DFT results

Crystal  Space group  System  Theory  Work function [eV]  lab value
intermetallic MgZrRh2  Fm-3m  (211) facet  PBEsol  3.80  -
FeMoN2 (iron molybdenum nitride)  P63/mmc  (10-10) facet  r2SCAN  4.87  -
Cr  Im-3m  (411) surface  r2SCAN  3.69  Cr (Im-3m): work function 4.4 eV (photoelectric)
intermetallic CoCu2In3  Cmmm  (041) facet  r2SCAN  4.32  -
B4 Cs5 Ir12 Si8 Th4  Cmmm  (010) facet  r2SCAN+rVV10  1.77  -
OsSi2  C2/m  (001) surface  r2SCAN  5.01  -
Sc2ZrRe3Os2  R-3m  (02-21) surface  r2SCAN  3.03  -
L10 PdAu  -  (110) facet  r2SCAN  5.31  -
HfZrC2 (hafnium zirconium carbide)  I41/amd  (001) facet  r2SCAN  4.06  -
Lu5Ag2Sb (lutetium silver antimonide)  I4/mcm  (102) facet  r2SCAN+rVV10  3.40  -
intermetallic CoCuBe2  P4/mmm  (112) facet  r2SCAN  4.52  -
HfZn  Pm-3m  (310) surface  r2SCAN  3.96  -
CaPrGe3 (calcium praseodymium germanide)  Cmcm  (170) facet  r2SCAN  3.71  -
Co5Ge (cobalt germanide)  P-3m1  (10-14) facet  r2SCAN  4.56  -
Zr5N6 (zirconium nitride)  P63/mmc  (11-22) facet  r2SCAN  2.60  -
RbAgMgSnO4  P21/c  (100) surface  r2SCAN  1.52  -
SmNi4Si (samarium nickel silicide)  Cmmm  (131) facet, NM calculation  r2SCAN  4.04  -
Ta3Be2Si (tantalum beryllium silicide)  Cmcm  (113) facet  r2SCAN  4.68  -
Co2Ta4Se13  C2/m  (20-1) surface, no spin  r2SCAN+rVV10  4.99  -
intermetallic Rb2BaAu4  Immm  (001) facet  r2SCAN  1.62  -
La5Sc  Cmcm  (010) surface  LDA  3.38  -
BaHfZrOs3PtAl2  Pmmn  (001) surface  PBEsol  2.26  -
Zr3Ru2OsB3 (zirconium ruthenium osmium boride)  P2/m  (20-1) facet  r2SCAN  4.18  -
A15 Mo3Sn  -  (310) facet  PBEsol  4.35  -
Y2Hf2N3 (yttrium hafnium nitride)  C2/m  (20-1) facet  r2SCAN  3.04  -
Pd5B2 (palladium boride)  C2/c  (110) facet  r2SCAN  4.57  -
intermetallic NbNi  R-3m  (10-14) facet  r2SCAN  4.29  -
Ta10C9  C2/m  (100) surface  r2SCAN  3.33  -
intermetallic Fe3Co  P4/mmm  (311) facet  r2SCAN  4.16  -
C2 Mg1 N3 Ti4  Immm  (010) facet  r2SCAN  3.60  -
MgTi6Ru7  R-3  (14-50) surface  r2SCAN  4.46  -
intermetallic SrLaCu4  P6/mmm  (0001) facet  r2SCAN  2.44  -